## amorphous GeSe2, reaction Se-Se + HBr → Se-Br + H-Se of one molecule with one Se-Se bond, at one 2.36 Å bond picked as typical, with the attacked Se bonded to 1 Ge and 1 Se, and the leaving Se to 1 Se and 1 Ge at an angle of 101° to the bond
transition-state theory on r2SCAN+rVV10 results
remark: not checked against measurements; a learned potential made the glass; other bonds change too; may be several orders of magnitude too high; no tunnelling or back reaction
log10 of the rate constant in s⁻¹ (once the molecule is beside the bond, 25 °C): -9.6
log10 of the rate per bond in s⁻¹ (in equilibrium with the gas at 1 bar, 25 °C): -13.0

## a-InGaZnO$_4$ obtained at a quenching rate of 3 K ps⁻¹, O atom (bonded to 2 In and 1 Ga; 2.71 Å from the defect) at an O vacancy with one H 3.6 Å away (charge -1; as H on metal; the missing O was bonded to 2 In and 1 Zn; the metals nearest to the vacant site are Zn at 1.4 Å, Ga at 1.5 Å, In at 2.4 Å, Zn at 2.9 Å and Zn at 3.5 Å)
LAK on r2SCAN geometries results
remark: such values missed their lab check; a learned potential made the glass; metals trap two of the electrons, and in HSE06 such forms are almost never as stable as charge +1
quadrupole coupling C_Q of ¹⁷O: 5.39 MHz

## Al1 Ti1 in P4/mmm, bromine interstitial, in 1 bar HBr + 1 bar H$_2$, provided no compound precipitates
PBEsol on rescaled r2SCAN geometries results
remark: not checked against measurements; run without spin, though r2SCAN would give the crystal moments
log10 of the solubility in Br atoms per host atom (100 °C): -56.6
log10 of the solubility in Br atoms per host atom (400 °C): -33.9
log10 of the solubility in Br atoms per host atom (800 °C): -23.2

## reaction Ru(C2H5)Cp(CO)2* → Ru(CH3CH)Cp(CO)2* + H* on Ru(10-15) precovered with 1.8 (Cp) per nm², A = 1.69 nm²
r2SCAN+rVV10//rev-vdW-DF2 results
remark: the same calculation in rev-vdW-DF2 missed its lab check on clean surfaces' barriers; the barrier may be far too high, as the path may not begin at the reactant's lowest pose; it binds differently on the clean surface
energy of the transition state less that on the clean surface, both relative to the gas: 0.06 eV

## the reaction tmeda* → CH3N(CH2)CH2CH2N(CH3)CH3* + H* on Al-terminated Ni2Al3(10-11), tmeda: tetramethylethylenediamine
optB88-vdW//rev-vdW-DF2 results
remark: not checked against measurements
reaction energy (each species adsorbed separately): -0.59 eV

## third transition state in the aqueous cleavage of the Ti-N bond of Ti(OH)3-NHTi(OH)3 (a cluster model of the oxidised surface of a nitride of Ti) by oxalic acid, 3 further explicit waters, etchant at 1 mol/L, a path on which the metal first binds the new group; at this point: Ti-N breaks
B3LYP-D4/C-PCM results
Ti-N distance (bond to the leaving group): 3.069 Å
magnitude of the imaginary frequency: 38 cm-1

## the reaction Mo(C6H6)2* → Mo(C6H6)* + C6H6* on Mo(321)
harmonic transition-state theory on RPBE//rev-vdW-DF2 results
remark: an adsorbate's ring lies on the surface, and has nearly left its metal; close to its periodic image, so may depend on the cell's size; the barrier may be too low, as DFT didn't follow the whole path; DFT didn't follow the whole path; an earlier saddle may be higher
log10 of the forward rate constant in s⁻¹ (200 °C): 9.6
log10 of the forward rate constant in s⁻¹ (300 °C): 10.2
log10 of the forward rate constant in s⁻¹ (400 °C): 10.6
log10 of the backward rate constant in s⁻¹ (300 °C, per site at unit coverages): 4.7

## amorphous In-Ga oxide (In:Ga = 1:5), O atom (bonded to 1 In and 2 Ga; 2.78 Å from the defect) at an O vacancy holding one H (charge -1; as H on metal; the missing O was bonded to 1 In and 2 Ga; nearest metals Ga at 1.7 Å, In at 1.8 Å, Ga at 2.2 Å, Ga at 3.2 Å and Ga at 3.3 Å)
DFT-r2SCAN results
remark: not checked against measurements; a learned potential made the glass; metals trap two of the electrons, and in HSE06 such forms are almost never as stable as charge +1; without the cell's charged background, about 0.2 eV higher per unit of positive charge; with the core hole its sign may differ
initial-state O 1s binding-energy shift (relative to its element's mean in the defect-free film): 0.58 eV
initial-state O 1s binding-energy shift (relative to the same atom without the defect): 0.03 eV

## hydroxylated monoclinic HfO2(-111), with 2.3 terminal OH and 2.3 bridging OH per nm², reaction O-H* + Sb(OEt)3 → O-Sb(OEt)2* + EtOH (first ligand exchange), 1.31 nm² cell
rev-vdW-DF2//r2SCAN+rVV10 results
remark: not checked against measurements; other bonds change too
adsorption energy before reaction (negative if bound): -2.09 eV
reaction energy (from the separated reactants to the separated products): -0.92 eV
reaction energy (from the separated reactants to the adsorbed products, before desorption): -1.88 eV
desorption energy of the gaseous product: 0.97 eV

## hydroxyl-covered monoclinic ZrO$_2$($\bar{1}$11) with a bridging OH density of 4.5 × 10¹⁴ cm⁻², Al atom (bonded to 3 C, and to O of the surface) of intact adsorbed AlEt3, adsorbed at a surface density of 0.75 × 10¹⁴ per cm²
r2SCAN ΔSCF on r2SCAN+rVV10 geometries results
remark: not checked against measurements; a bond of the surface opens
core-level Al 2p3/2 binding-energy shift (relative to Al bonded to 3 C in gaseous AlEt3): -2.25 eV
initial-state part of the Al 2p3/2 shift (relative to Al bonded to 3 C in gaseous AlEt3): -0.98 eV
final-state (screening) part of the Al 2p3/2 shift (relative to Al bonded to 3 C in gaseous AlEt3): -1.27 eV

## amorphous Ga-Zn oxide (Ga:Zn = 1:5), Zn atom (neighbours O at 1.91, 1.95 and 1.99 Å; H at 1.78 Å; nearest metal Zn at 2.88 Å; 1.78 Å from the defect) at an O vacancy holding one H (charge +1; as H on metal; the missing O was bonded to 4 Zn; nearest metals Zn at 1.6 Å, Zn at 2.0 Å, Zn at 2.1 Å, Zn at 2.9 Å and Zn at 3.5 Å)
HSE06 ΔSCF on r2SCAN geometries results
remark: not checked against measurements; a learned potential made the glass; without the cell's charged background, about 0.2 eV higher per unit of positive charge
core-level Zn 2p binding-energy shift (relative to its element's mean in the defect-free film): 0.24 eV

## gaseous Te(tBu)2, name: bis(tert-butyl)tellurium
binary-encounter-Bethe (BEB) theory on G0W0 levels//ωB97X-D3(BJ) results
remark: this method missed its lab check
peak total electron-impact ionization cross section: 30.0 Å²

## reaction CoH(PF3)4(g) + (CH3)3CNH2(g) → Co(s) + 4 PF3(g) + 1/4 C2H4(g) + HCN(g) + 5/2 CH4(g)
ωB97M-V with measured sublimation enthalpies results
remark: this method missed its lab check
reaction enthalpy at 298 K: 1.73 eV

## the aqueous cleavage of the Si-H bond of SiH(GeH3)2-H (a cluster model of SiGe) by water (helped by NH3), 3 further explicit waters, etchant at 1 mol/L, associative path
r2SCAN-D4/SMD//B3LYP-D4 results
remark: this method missed its lab check; the change with temperature is unreliable; rough, as its top isn't a saddle
log10 of the Eyring rate per bond in s⁻¹ (80 °C, 1 mol/L of etchant): -2.4

## gaseous Si(NH2)(OMe), name: amido(methoxo)silicon
G0W0@ωB97X-D3(BJ)//ωB97X-D3(BJ) results
binding energy of occupied level 7 (counted from the highest, with levels of like energy grouped): 17.1 eV
binding energy of occupied level 8 (counted from the highest, with levels of like energy grouped): 17.7 eV

## aqueous-phase oxidation of Ga(OH)$_2$(H$_2$O)-AsH$_2$ (a model cluster for GaAs) with H$_2$O$_2$ at the Ga-As bond, 3 extra explicit H2O, [etchant] = 1 M, multistep oxidation pathway
ωB97M-V/SMD//B3LYP-D4 results
remark: this method missed its lab check; probably too high, as this functional overestimates saddles with a long O-O bond; includes the metal's uptake of water; the metal may hold too few waters
Gibbs energy of the second transition state relative to the separated reactants (Ga-O forms, As-O forms, Ga-As breaks and O-O breaks, 25 °C): 118.8 kJ/mol